a free-standing (110) film of 8 cation layers cut from polar orthorhombic (Pca21) HfO2, polar axis c, with 1 × (O replaced by 2 Cl) on each face per 36 Å² cell
functional: PBEsol on r2SCAN+rVV10 geometries
remark: not checked against measurements
surface formation energy (mean of both faces, relative to the crystal and free HCl and H2O at 0 K): 0.60 J/m2
energy above the monoclinic bulk (space group P21/c), with HCl and H$_2$O referenced to the free molecules at 0 K: 231.1 meV per cation
bulk energy difference ΔE, parent phase minus monoclinic (P21/c) phase: 60.0 meV per cation
total-energy change per oxygen atom of the bare film replaced by 2 Cl, with uptake of HCl and release of H$_2$O (exothermic if negative): -2.462 eV
abs(E$_{vac}$(top face) − E$_{vac}$(bottom face)): 0.01 eV

isolated slab with 8 metal-atom layers built from bulk P21/c ZrO$_2$ in the (011) orientation, after adsorption of 3 NH$_3$ per 38 Å² on each of the two surfaces
functional: LDA on r2SCAN+rVV10 geometries
remark: not checked against measurements
surface formation energy (mean of both faces, relative to the crystal and free NH3 at 0 K): -0.01 J/m2
energy with respect to the bulk monoclinic (P21/c) phase and isolated NH$_3$ at 0 K: -2.2 meV per cation
E$_{ads}$ per NH$_3$ on the clean slab (negative if exothermic): -1.339 eV